DFT results

NaTi3Ru3AlBi [I-4m2]; DFT (r2SCAN); bulk modulus 82 GPa